Computed values

bare Ru(0001), Si atom (in Cl2Si; bonded to 2 Cl, and to 3 Ru of the surface) of reacted Si2Cl6 (split into ClSi (on Ru), 3 × Cl (on Ru) and Cl2Si (on Ru)), coverage 0.99 per nm²
functional: PBEsol ΔSCF on r2SCAN+rVV10 geometries
remark: its lab check passed, but had no case like this; other products may be lower
core-level Si 2p3/2 binding energy (from the Fermi level, calibrated to one measured line): 100.65 eV